Simulation summary

surface Al(CH₃)₂Cl splitting into Al(CH₃)Cl and CH₃, all adsorbed, on Al/Sc-terminated Al₃Sc(111) precovered with 5.2 I per nm², lateral cell area: 1.16 nm² | harmonic transition-state theory on optB88-vdW//rev-vdW-DF2 (remark: the same calculation in rev-vdW-DF2 missed its lab check on clean surfaces' barriers; the layer rearranges into a higher form than its reference, and a lower one may exist; any barrier to entering the layer is left out; may be too fast, as any rise to the separated fragments isn't counted) | log10 of the probability of reaction per impinging gas molecule at 300 °C, provided the layer does not block it: -5.1
hydroxylated m-ZrO₂(001) with 7.5 bridging OH/nm², band of the O-H stretch of hydrogen-bonded OH bonded to two Zr (3 modes per cell) at the reacting site before the step O-H* + MoO2Cl2 → O-MoO2Cl* + HCl, A_cell = 1.1 nm² | rev-vdW-DF2 (remark: not checked against measurements) | surface-normal component of the infrared intensity per cell: 12 km/mol
reaction Rh(acac)(cod)* → Rh(cyclo[CH2CH2CHCHCH2CHCHCH])(acac)* + H* on Rh(211) precovered with 7.9 O per nm², 1.78 nm² cell, acac: acetylacetonate, cod: 1,5-cyclooctadiene | optB88-vdW//rev-vdW-DF2 (remark: the same calculation in rev-vdW-DF2 missed its lab check on clean surfaces' barriers; the barrier may be too high, as the path starts above the reactants' lowest state; the surface itself rearranges; the clean surface was searched harder than the layer; it binds differently on the clean surface) | transition-state destabilization relative to the clean surface, both energies referenced to the gas (positive = less stable): 2.12 eV
bare rutile GeO2(110), etch step COF2(g) → COF (on 1 O) + F (on 1 Ge) (COF2 breaking its C-F bond), 1.07 nm² cell | r²SCAN+rVV10 (remark: sensitive to the slab's thickness) | slab HOMO energy vs. vacuum before the reaction step: -8.28 eV | vacuum-aligned LUMO level of the starting slab: -6.02 eV | change Δp in the outward component of the cell's electric dipole moment from the starting surface to the activated complex: 0.06 e Å
perovskite SrTiO3 with 4 Ca for Sr and 4 Hf for Ti in 8 formula units, one quasi-random cell, stress-free, space group P1, pseudocubic axes a ≤ b ≤ c | GGA-PBEsol (remark: not checked against measurements; the perovskite cell's tilts and polarity may come from its cation order; the cell is polar, so this may be a frozen ferroelectric's response; omits the quantum motion that keeps real SrTiO3 non-polar; includes local shifts around the defects) | ionic polarisation using formal charges: 8.3 μC/cm2
aluminium nitride (AlN), Ru incorporated on the Al sublattice (RuAl), charge -1, spin 1, about C3v symmetry, nucleus: Al with 4 N at 1.88 to 1.90 Å, 5.41 Å from the atom with the most spin, mean of 3 alike | r²SCAN on HSE06 geometries (remark: the ground state is unsure) | ²⁷Al nuclear quadrupole coupling constant (NQCC): 2.07 MHz | net unpaired spin inside the atomic Voronoi polyhedron: 0.001 electrons
a-Ga-Zn-O (cation ratio Ga:Zn = 5:1), Ga atom (bonded to 4 O; 2.46 Å from the defect) at interstitial H (charge -1; as a hydroxyl; nearest metals Ga at 2.5 Å, Ga at 2.8 Å, Ga at 2.8 Å, Ga at 2.8 Å and Zn at 3.2 Å) | HSE06 on r²SCAN geometries (remark: such values missed their lab check; a learned potential made the glass; metals trap two of the electrons) | ⁷¹Ga quadrupolar coupling constant C_Q: -23.3 MHz
α-PdCl2(110), reaction Pd(CF3COO)2* → Pd vacancy + Pd(CF3COO)2(g) at a top Pd atom (originally bonded to 4 Cl), 1.55 nm² cell | rev-vdW-DF2//r²SCAN+rVV10 (remark: not checked against measurements) | E_des of the etch product: 3.11 eV
perovskite-phase BaZrO₃ with 2 scandium substituted for zirconium and 1 oxygen vacancy for every 8 formula units, minimum-energy configuration among those tried, full stress relaxation, space group 38, pseudocubic axes a ≤ b ≤ c, no domain walls, at 0 K, fixed strain | DFT-LDA (remark: the same calculation in r2SCAN+rVV10 missed its lab check; functionals disagree on whether it's polar; the cell is polar, so this may be a frozen ferroelectric's response) | smallest principal component of the static permittivity tensor: 35.9 | intermediate principal static dielectric constant: 43.2 | maximum static dielectric eigenvalue ε_max: 45.9
aqueous cleavage of the Ge-Ge bond of GeH3-GeH3 (a cluster model of germanium) by F⁻ with NH4⁺, 3 additional explicit water molecules, 1 M preassociated etchant, direct pathway without adduct formation | ωB97M-V/C-PCM//B3LYP-D4 (remark: this method missed its lab check) | ΔGRC relative to isolated reactants (T = 25 °C): 43.8 kJ/mol | G_rel(INT1), separated-reactant reference, cleaved bond with a new group on the center, 25 °C: 134.5 kJ/mol | ΔG(IM2) relative to isolated reactants (bond cleaved, new group on central atom, T = 25 °C): 135.5 kJ/mol | ΔG(separated reactants → H-transfer TS3) at 25 °C: 143.8 kJ/mol | relative Gibbs energy of the post-reaction complex (25 °C, separated reactants as zero): 63.3 kJ/mol
bare monoclinic HfO2(-111), ordered monolayer of the carboxylic acid C8H8O2 (R-COOH → RCOO* + H*, R = benzyl, H* on a surface anion), 4.58 molecules per nm², 2 per cell | BEEF-vdW on rev-vdW-DF2 geometries (remark: this kind of calculation missed its lab check; such changes were mostly too negative) | work function shift ΔΦ on coating (vacuum-level step, excluding band bending): -0.79 eV
wolfram (W) in Im-3m, Re substituting for W at a ⟨100⟩ edge dislocation, slip vector ⟨100⟩ on (011), line sense along ⟨011⟩, one defect per 8.9 Å of dislocation length | GGA-PBEsol | bulk value of the shortest Re bond length: 2.73 Å | Löwdin charge of Re in the bulk: 0.23 e
clean Si(111) 2×2, adatom/rest-atom reconstructed, C atom (bonded to 3 H and C) of intact adsorbed EtOH, 0.65 nm⁻² coverage | HSE06 ΔSCF on r²SCAN+rVV10 geometries (remark: the real surface's full reconstruction is left out) | C 1s binding energy (referenced to the vacuum level of the adsorbate-free surface, calibrated to one measured line): 290.64 eV
reaction Mo((CH3)3CN)2Cl2(g) + 3/2 CH3OH(g) → Mo(s) + 2 CH3C(CH3)NH(g) + 3/2 CO(g) + 2 CH4(g) + 2 HCl(g) | r²SCAN+rVV10//rev-vdW-DF2 (remark: this method missed its lab check, putting depositions too far uphill) | E_elec(products) − E_elec(reactants): 3.51 eV | reaction free energy at 200 °C with each gas at 1 bar: -0.54 eV | reaction free energy at 300 °C with each gas at 1 bar: -1.27 eV | reaction free energy at 400 °C with each gas at 1 bar: -2.00 eV
diffusion of subsurface P toward the Si/Ti-terminated TiSi(210) surface, axes b < c < a, 1.0 P atoms/nm², from its most stable site up to 2.15 Å deep to that on the surface | BEEF-vdW on rescaled rev-vdW-DF2 geometries (remark: not checked against measurements; metastable, as a structure with a displaced host atom lies over 1 eV lower; a lower route may have been missed; the saddle leads to a state with a displaced host atom; not the effective barrier, as the route passes a lower minimum that would trap the atom) | energy of the saddle point relative to the starting site, without zero-point energy: 0.17 eV
clean rutile TiO₂(110), ordered monolayer of the phosphonic acid C10H6F17O3P (R-PO(OH)2 → RPO3H* + H*, R = 1H,1H,2H,2H-perfluorodecyl, H* on a surface anion), grafting density 3.49 molecules/nm², 2 per simulation cell | optB88-vdW on rev-vdW-DF2 geometries (remark: this kind of calculation missed its lab check; sensitive to the slab's thickness; such changes were mostly too negative) | work function shift ΔΦ on coating (vacuum-level step, excluding band bending): 0.80 eV
volume diffusion of Ru in fcc Ir | r²SCAN (remark: this method missed its lab check; not relaxed in its magnetic state) | relative energy of the substitutional Ru–vacancy pair on Ir sites, referenced to the most stable Ru state there: 1.66 eV
gas-phase proton-transfer reaction NbHF₄ + H₂ → NbH₂F₃ + HF | CCSD(T)//ωB97X-D3(BJ) (remark: the same calculation in ωB97M-V missed its lab check on transition metals' reaction enthalpies) | 298 K reaction enthalpy: 160.5 kJ/mol
rhodium aluminide (RhAl) in Pm-3m, Os diffusion via vacancies, on the Rh sublattice, in a pair with one Rh vacancy | r²SCAN (remark: not checked against measurements) | solute–vacancy binding energy (positive = attractive): -0.06 eV
melt-quenched amorphous InGaZnO₄ (quench rate 3 K/ps), O atom (bonded to 1 In, 2 Ga and 1 Zn at 1.92 to 2.28 Å), undefected host, quenched structure no. 6 | LAK on r²SCAN geometries (remark: such values missed their lab check; a learned potential made the glass) | electric quadrupole coupling constant C_Q of the O-17 nucleus: 2.63 MHz
splitting of the SiH-Si bond by HF₂⁻ beneath the dimer of a water-solvated nine-atom Si(100) cage with dangling bonds saturated by hydrogen, with 3 extra explicit water molecules and 1 M etchant, via an associative route other than the lowest route identified | PBE0-D3(BJ)/SMD//B3LYP-D4 (remark: this method missed its lab check; rough, as a constrained structure stands in for a saddle) | overall free-energy barrier ΔG‡ (25 °C, largest climb from the reactants or any earlier minimum): 111.1 kJ/mol
cubic zinc monosulfide, sulfur divacancy (VS–VS), charge -2, atom: Zn with 2 S at 2.41 to 2.52 Å and 2 Zn at 2.56 to 2.58 Å, 2.2 Å from the defect | r²SCAN (remark: the vacancy's electrons may be shared out unevenly) | QTAIM atomic charge of Zn in the ground state: 0.33 e | defect-induced change in the Bader charge on zinc: -0.61 e
A-type lanthanum sesquioxide, F-Hf pair (FO–HfLa), charge -1, spin 1/2, on the O site with 6 La at a mean 2.73 Å, about C1 symmetry, nucleus: F with 5 La at 2.59 to 2.95 Å and 2 O at 2.92 to 2.97 Å, part of the defect, 2.76 Å from the atom with the most spin | r²SCAN on HSE06 geometries (remark: the cell is far too small for this state) | net unpaired spin inside the atomic Voronoi polyhedron: 0.002 electrons
gaseous Sn(OEt), name: ethoxotin | binary-encounter-Bethe (BEB) theory on G0W0 levels//ωB97X-D3(BJ) (remark: not checked against measurements) | electron-impact total ionization cross section (TICS) at 8 eV: 0.390 Å² | electron-impact total ionization cross section (TICS) at 10 eV: 0.955 Å² | electron-impact total ionization cross section (TICS) at 12 eV: 1.77 Å² | electron-impact total ionization cross section (TICS) at 15 eV: 3.28 Å² | electron-impact total ionization cross section (TICS) at 20 eV: 6.00 Å² | electron-impact total ionization cross section (TICS) at 30 eV: 9.57 Å²
elementary step WOCl₄* → WOCl₃* + Cl* on the Si termination of tetragonal WSi₂(112) at 18.5 nm⁻² W precoverage, lateral cell area: 1.24 nm² | harmonic transition-state theory on optB88-vdW//rev-vdW-DF2 (remark: the same calculation in rev-vdW-DF2 missed its lab check on clean surfaces' barriers; an adsorbed state may be short-lived; it may split as it lands; the layer is metastable; may be too fast, as any rise to the separated fragments isn't counted; further bonds break past the saddle) | log10 of the forward rate coefficient in s⁻¹ at 200 °C: 12.6 | log10 of the forward rate coefficient in s⁻¹ at 300 °C: 12.6 | log10 of the forward rate coefficient in s⁻¹ at 400 °C: 12.7
added Cl atom at a regular Si-Si bond near the Si₄O₅N₂/Si(001) interface, in the silicon, 1.0 Å away from interface 1 | r²SCAN (remark: one site in one model; the defect moves or rebonds away from this site; its rebonding leaves an atom further out short of a bond; not checked against measurements) | detachment energy of chlorine as a free atom, with the charge state staying at 0: 1.72 eV
reaction 2 Ni(CH2CHCH2)Cp(g) + 2 SiHCl3(g) → Ni2Si(s) + 2 CpH(g) + SiCl2(g) + 3 C2H2(g) + 4 HCl(g) | CCSD(T) with measured sublimation enthalpies and rev-vdW-DF2's formation energy of the solid | heat of reaction at 298 K (ΔH): 8.65 eV
ditantalum carbide (Ta₂C) in P-3m1, fluorine trapped by the carbon vacancy, F coordinated by 6 Ta, vacancy formation energy included, F referenced to F₂ gas and removed C to elemental C | r²SCAN (remark: not checked against measurements) | solution energy without ZPE correction: 1.58 eV | solution energy E_sol including zero-point energy: 1.59 eV
the reaction SiCl4* → SiCl3* + Cl* on Ni/Si-terminated NiSi(111) precovered with 1.9 (Cp) per nm², 1.54 nm² cell | harmonic transition-state theory on r²SCAN+rVV10//rev-vdW-DF2 (remark: the same calculation in rev-vdW-DF2 missed its lab check on clean surfaces' barriers; the saddle is mainly another motion than the bond's breaking; may be too fast, as any rise to the separated fragments isn't counted) | log10 of the forward rate coefficient in s⁻¹ at 200 °C: 7.4 | log10 of the forward rate coefficient in s⁻¹ at 300 °C: 8.2 | log10 of the forward rate coefficient in s⁻¹ at 400 °C: 8.9 | log10 of the probability of reaction per impinging gas molecule at 300 °C, provided the layer does not block it: -3.5
clean TiC(100) surface with an adsorbed Pt_6 cluster, lowest-energy structure found, unreacted with the surface | GGA-PBEsol (remark: the same calculation in r2SCAN+rVV10 missed its lab check; a larger cell may hold a lower, longer shape; the program warned about an electronic state) | Eb = (E_slab + n E_atom − E_cluster/slab)/n: 5.89 eV
gas-phase ligand-exchange reaction YCl₃ + Al(C₂H₅)₃ → Y(C₂H₅)Cl₂ + Al(C₂H₅)₂Cl | collision-limit rate theory on ωB97M-V//ωB97X-D3(BJ) (remark: not checked against measurements; no saddle was found, and the real rate may be far lower; the pair may be trapped as a complex) | upper bound on log10 k_HPL at 100 °C (k in cm³/molecule/s): -15.6 | upper bound on log10 k_HPL at 200 °C (k in cm³/molecule/s): -14.1 | upper bound on log10 k_HPL at 300 °C (k in cm³/molecule/s): -13.1 | upper bound on log10 k_HPL at 400 °C (k in cm³/molecule/s): -12.4
amorphous In₂O₃, 108 O atoms, undefected host, quenched structure no. 6 | r²SCAN with semicore states (remark: such values missed their lab check; a learned potential made the glass) | mean absolute ¹⁷O quadrupolar coupling constant C_Q over all sites: 3.03 MHz | mean oxygen-17 quadrupolar coupling magnitude C_Q for the 31 atoms with 3 metal nearest neighbours: 4.79 MHz | mean oxygen-17 quadrupolar coupling magnitude C_Q for the 76 atoms with 4 metal nearest neighbours: 2.32 MHz